Computed values

- Si3BP5 (P-3m1, trigonal): r2SCAN+rVV10 average volume per atom 18.2 Å³ per atom
- (1 0 1) SrTe surface (P4/nmm, tetragonal): r2SCAN+rVV10 valence band maximum below the vacuum level 4.34 eV
- Co4Rh4IrBe3 (P4/mmm, tetragonal), double counting: fixed, bands: r2scan, kelvin: 600: r2SCAN+DMFT at 600 K with a fixed double counting smaller of the magnetic-ion shares of the valence and conduction band edge states in DMFT, taken as 0 when no gap exists or a wide band sets it 0.00 %
- Sr2CoPd2Si (C2/m, monoclinic): r2SCAN meta-GGA average volume per atom 19.5 Å³ per atom
- orthorhombic La2Ti2O7 (Cmc21, orthorhombic): r2SCAN meta-GGA G 71 GPa, tensile modulus 183 GPa
- CaCr2Bi2 (Pmma): r2SCAN meta-GGA average volume per atom 23.8 Å³ per atom
- CsRb2TlAt4 (P4/mmm): the RPA on the volume (on r2SCAN's orbitals) V_RPA 43.33 Å³ per atom
- Li3AlN2 (Ia-3): HSE06 hybrid DFT calculated electronic band gap 4.15 eV [measured: band gap 4.4 eV (cubic)]
- La3AcAl4O12 (R-3c, rhombohedral): HSE06 hybrid DFT total magnetic moment per atom 0.00 Bohr magnetons per atom
- (3 3 1) antifluorite Rh2P surface: r2SCAN meta-GGA E_surf 1.89 J/m^2
- Ti2SnO4 (P-4, tetragonal): r2SCAN+U+rVV10 theoretical density 4.72 g cm⁻³, energy relative to competing phases 88 meV atom⁻¹, DOS at E_F 0.07 per eV per atom
- Fe5Pd6Pt7 (Pmm2, orthorhombic): r2SCAN meta-GGA total magnetic moment per atom 1.14 Bohr magnetons per atom
- Ag2Cu2O2(SeO3) (P21/m, monoclinic): r2SCAN+rVV10 average volume per atom 14.3 Å³ per atom
- NaFeO2 (Fdd2, orthorhombic): HSE06 hybrid DFT calculated minimum vertical gap between the valence and conduction bands 4.45 eV, theoretical density 3.15 g cm⁻³, energy relative to competing phases 85 meV atom⁻¹ [measured: NaFeO2 (phase not stated): density 4.05 g/cm³]
- InTi2Se4 (Fd-3m, cubic): r2SCAN meta-GGA (remark: the magnetic order is undecided) largest atomic magnetic moment 1.11 μ_B, μ_0M 0.19 T, abs(P(E_F)) 72 %, energy by which FM order is favored over the best competing order 0.0 meV per magnetic atom
- C3Sb4 (P-43m, cubic): r2SCAN+rVV10 average volume per atom 17.9 Å³ per atom